PET-OMAD-S (machine-learned potential) gives Ta2RuAl3 in No. 166 an incompressibility of 177 GPa. DFT (PBEsol) predicts that InAlBSb3 in No. 156 has an incompressibility of 56 GPa. MACE-MPA-0 (machine-learned potential) predicts that Hf2V3Co in R-3m has an incompressibility of 154 GPa. PET-OMat-S (machine-learned potential) predicts that FeCo3Pd2 in P2/m has an incompressibility of 149 GPa.